r2SCAN+SOC gives monoclinic Ti6NbZrSi8 in P2/m, #10 a DOS within ~0.4 eV of E_F of 0.553 states/eV per atom.

PBEsol gives tetragonal SnAu7Ba2 in P-4m2, #115 a DOS within ~0.4 eV of E_F of 0.370 states/eV per atom.

HSE06 predicts that tetragonal Ir4Ca3Si4 in I-42m, #121 has a DOS within ~0.4 eV of E_F of 0.343 states/eV per atom.

r2SCAN predicts that orthorhombic GaAlPdPtZr2 in Amm2, #38 has a DOS within ~0.4 eV of E_F of 0.580 states/eV per atom and a mixing enthalpy with respect to P-6m2 Zr2PtPdGa2 and P-6m2 Zr2PtPdAl2 of 10.20 meV per atom.

LDA predicts that a neutral S vacancy (site 1 of 3) in Ce3FeAlS7 in P63 (24-atom cell) has a DOS within ~0.4 eV of E_F of 2.490 states/eV per atom, a spin polarization near the Fermi level of 51.94 %, a M_tot per cell of 7.88 μB and a largest atomic spin magnetic moment of 1.952 μB.

optB88-vdW predicts that the neutral Ge vacancy (V_{Ge}) in cubic IrRuMgGe in F-43m, #216 (32-atom cell) has a DOS within ~0.4 eV of E_F of 0.699 states/eV per atom.

HSE06+D3(BJ) predicts that Bi substituting for Re (site 1 of 2) in MoReS2Te2 in P3m1 (1 in 6) has a DOS within ~0.4 eV of E_F of 0.308 states/eV per atom.

HSE12 gives LaFe3Ge2 in P63/mmc a DOS within ~0.4 eV of E_F of 0.355 states/eV per atom, a spin polarization near the Fermi level of -15.75 % and a largest atomic spin magnetic moment of 3.110 μB.

r2SCAN predicts that Cu substituting for Pt (site 2 of 4) in Hf2Pt9Zn in P4/mmm (1 in 18) has a DOS within ~0.4 eV of E_F of 0.413 states/eV per atom.

WC gives Cu substituting for Cr in Hf2Mo3Cr in R-3m (1 in 4) a DOS within ~0.4 eV of E_F of 0.775 states/eV per atom.

LDA predicts that the neutral Pd vacancy (V_{Pd}) in trigonal NiPd2Te6 in P-31m, #162 (27-atom cell) has a DOS within ~0.4 eV of E_F of 0.528 states/eV per atom.

HSE06 predicts that hexagonal BiAg6Mg in P-6m2, #187 has a DOS within ~0.4 eV of E_F of 0.300 states/eV per atom.